{"formula": "m-hafnium(IV) oxide", "case": "(W_Hf + V_O) complex, charge +1, spin 1/2, on the O site with 4 Hf at a mean 2.20 Å, about C1 symmetry, nucleus: Hf with 6 O at 2.04 to 2.20 Å, 3.4 Å from the atom with the most spin", "xc": "hybrid DFT (HSE06)", "remark": "hardly checked against measurements for such a metal; the isotropic part lacks core polarization", "principal component of A(¹⁷⁷Hf) with the smallest absolute value [MHz]": -19.6, "¹⁷⁷Hf HFC principal value A_ii (second largest in magnitude) [MHz]": -20.8, "¹⁷⁷Hf HFC principal value A_ii (greatest in magnitude) [MHz]": -25.8}
{"formula": "amorphous SiO2 surface with 4.1 OH groups per nm²", "case": "band of the bend of CH bonded to two C and Hf (mixed with the C-C stretch of CH bonded to two C and Hf; the 4th highest in wavenumber of 6 such; 2 modes per cell) at the reacting site before the step O-H* + (O)2Hf(C5H5)(NMe2)* → (O)3Hf(C5H5)* + HNMe2 (earlier: HfCp(NMe2)3 binds at O-H and loses NMe2 as HNMe2, then the grafted group loses NMe2 as HNMe2 to another O-H), cell area 1.5 nm²", "xc": "r²SCAN+rVV10", "remark": "such values missed their lab check in r2SCAN+rVV10; one small patch, and a learned potential made the glass", "intensity-weighted ⟨ν̃_harm⟩ [cm⁻¹]": 1033, "harmonic frequency with H replaced by D [cm⁻¹]": 785}